Crystal	Symmetry	Functional	Band gap of the bands used, in HSE06 with spin-orbit coupling [eV]
Ag2Ga2TeS3	C2	r²SCAN's bands fitted to HSE06's (with spin-orbit coupling)	1.87
RbCuHfSe₃	P2₁/m, #11	r²SCAN's bands fitted to HSE06's (with spin-orbit coupling)	1.14